DFT results

| Formula | System | Theory | Remark | Result |
|---|---|---|---|---|
| shorted metal-ferroelectric-metal structure of Pca2_1 Hf0.5Zr0.5O2(001) with N-terminated MoN(0001) as top and bottom electrodes | 8 cation planes in the ordered alloy film, lattice mismatch taken up by straining the NiAs-type MoN, sharp-interface monodomain model, polarization relative to the cubic fluorite parent | r2SCAN+rVV10 | this method missed its lab check; the electrode is strained by up to 8.1%; an electrode reconstructed; includes any change in the interface's bonding | n-type SBH difference between polarization states (away from minus toward the electrode) -0.35 eV; thick-film-scaled ΔΦB for electrons (P away from electrode − P toward electrode) -0.32 eV; effective screening length -0.026 angstrom |
| wurtzite AlN(0001) capacitor with short-circuited Mo(110) electrodes | sharp-interface monodomain model, 6 cation planes, Mo (bcc, Im-3m) strained to the film's in-plane cell | r2SCAN+rVV10 | this method missed its lab check; the film is so thin that its interfaces distort its middle; includes any change in the interface's bonding | n-type SBH difference between polarization states (away from minus toward the electrode) -0.65 eV; thick-film-scaled ΔΦB for electrons (P away from electrode − P toward electrode) -0.63 eV; effective screening length -0.020 angstrom |
| wurtzite AlN(0001) capacitor with short-circuited Pt(111) electrodes | thickness = 10 cation planes, misfit strain applied to the fcc Pt electrodes, abrupt interfaces and a single domain assumed | r2SCAN+rVV10 | this method missed its lab check; an electrode reconstructed; includes any change in the interface's bonding | n-type SBH difference between polarization states (away from minus toward the electrode) -0.04 eV; thick-film-scaled ΔΦB for electrons (P away from electrode − P toward electrode) -0.04 eV; effective screening length -0.001 angstrom |
| a shorted capacitor of wurtzite Al0.67Sc0.33N (0001) between Pt(111) electrodes | 12 cation planes thick, ordered alloy with zigzag chains of the rarer cation, fcc Pt strained to fit the film, abrupt single-domain model | PBEsol with a finer k-mesh on r2SCAN+rVV10 geometries | the same calculation in r2SCAN+rVV10 missed its lab check; includes any change in the interface's bonding | n-type SBH difference between polarization states (away from minus toward the electrode) -0.31 eV |
| wurtzite Al0.67Sc0.33N(0001) capacitor with short-circuited Mo(110) electrodes | 10 cation layers, cation-ordered alloy with the minority species in zigzag chains, body-centered cubic Mo strained into lattice match with the film, sharp-interface monodomain model | r2SCAN+rVV10 | this method missed its lab check; includes any change in the interface's bonding | n-type SBH difference between polarization states (away from minus toward the electrode) -0.41 eV; thick-film-scaled ΔΦB for electrons (P away from electrode − P toward electrode) -0.40 eV; effective screening length -0.016 angstrom |
| P4mm BaTiO3(001) ferroelectric capacitor with RuO2-terminated SrRuO3(001) top and bottom electrodes in short circuit | 25 cation layers, BaO-terminated, cubic perovskite SrRuO3 strained to match the film, abrupt interfaces, single domain | PBEsol with a finer k-mesh on r2SCAN+rVV10 geometries | the same calculation in r2SCAN+rVV10 missed its lab check; sensitive to spin; a band edge is near the Fermi level in r2SCAN+rVV10, so carriers may spill into the film; includes any change in the interface's bonding | n-type SBH difference between polarization states (away from minus toward the electrode) 0.81 eV |
| short-circuited NiSi2(111)/Al0.67Sc0.33N(0001)/NiSi2(111) capacitor with a wurtzite film and Si-terminated electrodes | 8 cation planes thick, ordered alloy with zigzag chains of the rarer cation, fluorite-type NiSi2 strained to fit the film, abrupt single-domain model | PBEsol on r2SCAN+rVV10 geometries | the same calculation in r2SCAN+rVV10 missed its lab check; includes any change in the interface's bonding | n-type SBH difference between polarization states (away from minus toward the electrode) -0.09 eV |
| short-circuited WSi2(001)/Hf0.5Zr0.5O2(001)/WSi2(001) capacitor with a ferroelectric Pca2_1 film and Si-terminated electrodes | 8 cation planes thick, ordered alloy, tetragonal WSi2 strained to fit the film, abrupt single-domain model, polarization counted from cubic fluorite | RPBE on r2SCAN+rVV10 geometries | the same calculation in r2SCAN+rVV10 missed its lab check; includes any change in the interface's bonding | n-type SBH difference between polarization states (away from minus toward the electrode) -0.58 eV |